Q: What does PET-OMat-S (machine-learned potential) give for Fe4Co8SiGe3 (Pm-3m, cubic)?
A: The mixing energy relative to Co2FeSi and Co2FeGe in the Pm-3m structure is 5.752 meV per atom, the Voigt-Reuss-Hill Poisson ratio ν_VRH is 0.324, the polycrystalline P-wave velocity is 5.497 km s⁻¹, the polycrystalline transverse sound velocity is 2.808 km s⁻¹ and the θD from the mean sound velocity is 413.1 K.